First-principles data

## FrCuAs (010) surface (C2/m, #12), film thickness 8.3 Å
optPBE-vdW results
remark: doubtful: it includes the strain energy of another functional's geometry
γ$_{surf}$: 0.62 J m-2